DFT results

crystal; system; theory; result
gaseous As(SiH3)3; name: tris(silyl)arsine; ωB97X-D3(BJ); "distance from central As to ligand Si 2.333 Å; angle between two As–Si bonds 91 deg"
gaseous As(SiH3); name: (silyl)arsenic; ωB97X-D3(BJ); R_As–Si 2.339 Å
gaseous As(SiH3)Cl2; -; PBE0-D3(BJ); "As-Si bond length (central atom to ligand) 2.395 Å; As-Cl bond length (central atom to ligand) 2.189 Å; IAO net atomic charge on the central arsenic atom 0.47 e; Q_Bader of the central As 0.49 e"